[transition-state theory on ωB97M-V//r2SCAN+rVV10] a-HfO2 (6.7 OH/nm²), reaction O-H* + Hf(NMe2)4 → O-Hf(NMe2)3* + HNMe2 (Hf(NMe2)4 = tetrakis(dimethylamido)hafnium) at a full inhibitor layer of butyltrihydroxysilane (bound by Si(nBu)(OH)3 + OH* → SiC4H11O3* + H2O; 4.2 per nm²), less one molecule per cell,, A = 1.19 nm², P = 10 Pa (remark: not checked against measurements; one patch of a glass that a learned potential made; the inhibitors move aside, over an unknown barrier; the reference layer relaxed to a lower form; with estimated vibrations): log10 of the forward rate constant from the adsorbed state (s⁻¹) at 250 °C = -17.4
[transition-state theory on r2SCAN+rVV10] bare W(110), reaction [C4H9S]* + AlEt3 → Et* + [C4H9S]AlEt2 (AlEt3 = triethylaluminium) at a full inhibitor layer of butanethiol (bound by BuSH → C4H9S* + ½ H2; 6.1 per nm²), less one molecule per cell,, 1.48 nm² cell, gas at 10 Pa (remark: not checked against measurements; from a constrained structure, not a true saddle; the reference layer relaxed to a lower form; the separated products may be too high; with estimated vibrations): base-10 logarithm of the per-site net rate in s⁻¹ at 150 °C, assuming no competing reactions = -15.5, base-10 logarithm of the per-site net rate in s⁻¹ at 250 °C, assuming no competing reactions = -11.7, base-10 logarithm of the per-site net rate in s⁻¹ at 350 °C, assuming no competing reactions = -9.1
[transition-state theory on optB88-vdW//r2SCAN+rVV10] a-SiO2 (4.1 OH/nm²), reaction O-[C3H9Si]* + Ru(acac)3 → O-Ru(acac)2* + [C3H9Si]acac (Ru(acac)3 = tris(acetylacetonato)ruthenium) at a full inhibitor layer of (dimethylamino)trimethylsilane (bound by SiMe3(NMe2) + H* → SiC3H9* + C2H7N; 2.8 per nm²), less one molecule per cell,, A = 1.45 nm², P = 10 Pa (remark: not checked against measurements; a higher saddle may lie on the way; crowded by its periodic images; one patch of a glass that a learned potential made; the slab has a lower form; with estimated vibrations): log10 of the forward rate constant from the adsorbed state (s⁻¹) at 250 °C = -20.6
[transition-state theory on r2SCAN+rVV10] pristine TiN(100), Mo(CO)6 adsorbed on a full inhibitor layer of 2,2,6,6-tetramethyl-3,5-heptanedione (enol) (bound by Hthd → C11H19O2* + ½ H2; 1.7 per nm²), A = 1.78 nm², P = 10 Pa (remark: not checked against measurements; its electronic state is in doubt; with estimated vibrations): log₁₀ of the equilibrium fractional surface coverage of the undissociated molecule at 250 °C, reactions excluded = -8.5